LAK on r2SCAN geometries run on amorphous In-Ga oxide (In:Ga = 3:1), O atom (bonded to 2 In and 1 Ga; 2.66 Å from the defect) at interstitial H (charge +1; as a hydroxyl; nearest metals Ga at 2.2 Å, In at 2.6 Å, In at 2.6 Å, In at 2.7 Å and In at 2.7 Å) (remark: such values missed their lab check; a learned potential made the glass) finished: ¹⁷O quadrupole coupling constant (C_Q) = 4.18 MHz